compound & symmetry & case & method & remark & emission linewidth at 300 K for electron capture by the +2 charge state [eV] \\
\hline
orthorhombic InAsS$_{3}$ & Cmc2$_{1}$, no. 36 & In vacancy (VIn) & r2SCAN+rVV10 with HSE06 band edges & further charges may be stable & 0.31 \\